When NbSi₄C₃Ge₂ (P3m1, No. 156) (under an applied pressure of 6 GPa) is calculated with DFT-PBE, the DOS within ~0.2 eV of EF is 0.363 states/eV per atom.
When BiLa₂ (I4/mmm, No. 139) is calculated with DFT-PBEsol, the DOS within ~0.2 eV of EF is 1.347 states/eV per atom.